Calculated properties

SiH3SiH2 on Mo(321) with 5.4 preadsorbed I atoms per nm², 1.11 nm² cell by rev-vdW-DF2 (remark: an adsorbate has partly split; an adsorbed state may be short-lived) => shortest Si–Mo bond length between adsorbate and surface 2.51 Å, shortest H–Mo bond length between adsorbate and surface 1.83 Å, max. Si-H bond length (adsorbate) 1.73 Å, Si–Si bond distance in the adsorbate 2.68 Å